Formula; Symmetry; Method; Result
MnP-type FeAs; Pnma; r2SCAN; net spin moment 0.00 Bohr magnetons per atom
AgCuBeSiTe4; I-4; HSE06+D3; "calculated minimum vertical gap between the valence and conduction bands 1.05 eV; calculated electronic band gap Eg with SOC included 0.61 eV; crystallographic density Dx 5.90 g/cm³; formation energy ΔEcp relative to the most competing phases 53 meV atom⁻¹"